First-principles data

DFT (PBE) run on NbV, film, in (010) orientation,, roughly 14 Å in thickness, a {110} face of the cubic parent, outermost vanadium substituted with titanium finished: density of states within about 0.2 eV of the Fermi level = 1.553 states/eV per atom
PET-OMAD-S+D3(BJ) (machine-learned potential) run on Zn4S3O [P-43m] finished: shear modulus (Hill average) = 33.39 GPa, Young's modulus (Hill average) = 89.60 GPa, energy of mixing from ZnO and ZnS in the F-43m structure = 60.81 meV/atom, Poisson's ratio (Hill average) = 0.342, longitudinal speed of sound in a polycrystal = 5.466 km/s, transverse speed of sound in a polycrystal = 2.680 km/s
PET-MAD-S 1.6+D3(BJ) (machine-learned potential) run on WSSe [R3m], atomically thin sheet, layer count 3 finished: cleavage energy = 0.53 J/m2
DFT (r2SCAN) run on Fe [Fm-3m] (remark: doubtful) finished: density of states within about 0.2 eV of the Fermi level = 1.540 states/eV per atom, mean Fermi velocity = 3.872 10⁵ m/s
SevenNet-0+D3(BJ) (machine-learned potential) run on (100)-oriented SiGeN2O surface [P21], 14.5 Å thin film finished: surface energy = 1.83 J/m2
DFT (PBEsol) run on ThCo2As2, film, in (100) orientation,, approximately 8 Å thick, indexed in the unit cell of the ordered structure finished: work function = 4.07 eV
DFT (PBEsol) run on spinel CdGa2O4, neutral Cd-on-Ga antisite defect (CdGa), 28-atom simulation cell finished: net spin moment of the cell = 0.998 μB, largest spin moment on one atom = 0.135 μB
PET-OMat-S (machine-learned potential) run on ScRuB [P31m], neutral Sc vacancy, 27-atom cell, from the pure elements finished: formation energy = 4.66 eV
DFT (r2SCAN) run on Y2ScInAlN5 [Imm2] finished: hole mass (harmonic mean over directions) = 0.476 m_e
DFT (r2SCAN) run on Ta3CN2 [Amm2], (010) surface, 4.5 Å film finished: density of states within about 0.2 eV of the Fermi level = 0.961 states/eV per atom
DFT (PBE) run on PdCo3Si8 [Cmmm], neutral Si vacancy defect (VSi) (next to 4 Co and 6 Si), 24-atom simulation cell finished: density of states within about 0.4 eV of the Fermi level = 0.377 states/eV per atom
DFT (PBEsol) run on NaAg3F4 [Pm-3m] finished: density = 6.110 g/cm³, mean distance to the nearest neighbour = 2.430 Å, lattice constant a = 4.861 Å, mean distance from Ag to its 6 nearest neighbours = 2.430 Å, mean distance from Na to its 6 nearest neighbours = 2.430 Å
DFT (PBEsol) run on HfMoSi [Pnma], Al at the Si position (AlSi), Al doping level: 12.5% finished: density of states within about 0.4 eV of the Fermi level = 0.390 states/eV per atom
PBE+D3 run on SnGe6C [P3m1], neutral Sn vacancy defect (VSn), 32-atom simulation cell finished: density of states within about 0.4 eV of the Fermi level = 0.182 states/eV per atom
r²SCAN+D3(BJ) run on CsOs2O6 [I41/amd] finished: density of states within about 0.4 eV of the Fermi level = 0.573 states/eV per atom
DFT (r2SCAN) run on (11-20)-oriented In4NP3 surface [R3m], 4.1 Å thin film finished: calculated band gap = 1.89 eV